Computed values

With PBE0, we obtain for BaCuCrS3 (P2_1/m) a magnetic moment per atom of 0.5 μ_B/atom.
With SevenNet-0+D3(BJ) (machine-learned potential), we obtain for S_O (3-fold site) in LuBiO4 (C2/c) (site fraction 1/16) a ΔE_sub of 2.6 eV.
With HSEsol+SOC, we obtain for Ni2AlSiGe2 (P1) a computed energy band gap of 0.0 eV.
Calculations on Ag substituting for Si in HfGe2SiO8 (Pm) (1 in 4) with PET-OMat-S+D3(BJ) (machine-learned potential) yield a ΔE_sub of 8.9 eV.
With PBEsol, we obtain for V_Hg[0] in ordered Mg0.25Cd0.5Hg0.25S (Pm) (relative to the pure elements, supercell of 32 atoms) (remark: doubtful) a formation enthalpy of 3.3 eV.
Calculations on Mo_W[0] (site 1 of 2) in NbW4MoC6 (P-6m2) (periodic cell with 48 atoms) with r2SCAN yield an average DOS within approximately ±0.4 eV of the Fermi level of 0.266 states/eV per atom.
Calculations on Pd_Sr[0] (20-fold site) in SrPd2Zn (C2/m) (relative to the pure elements, supercell of 36 atoms) with vdW-DF2 (remark: doubtful: it includes the strain energy of another functional's geometry) yield a formation enthalpy of 0.6 eV.
With HSE06, we obtain for Zn substituting for Mg (site 1 of 2) in clinopyroxene MgGeO3 (C2/c) (1 in 8) a unit-cell parameter a of 9.637 Å, a unit-cell parameter b of 8.970 Å, a cell parameter along the c axis of 5.169 Å, a mean distance between the dopant and its 6 nearest neighbours of 2.112 Å and a relative change in volume per atom of 0.311 %.
With r2SCAN, we obtain for Ta_Zr in MgZrAuAg (F-43m) (site fraction 1/8) a unit-cell parameter a of 6.676 Å, a mean distance between the dopant and its 8 nearest neighbours of 2.810 Å and a relative change in volume per atom of -0.861 %.
Calculations on Ge3Bi12Si2Te19 (Cm) (short dopant–dopant distance) with r2SCAN+rVV10 (remark: doubtful) yield an E_int of the pair (< 0 for attraction) of -0.955 eV.
With r2SCAN, we obtain for V_Pt[0] (site 3 of 4) in Pt9InSn2 (P4/mmm) (relative to the pure elements, supercell of 24 atoms) a formation enthalpy of 1.1 eV.
With r2SCAN, we obtain for MgYSn2 (I4/mmm) an E_f of -0.4 eV/atom.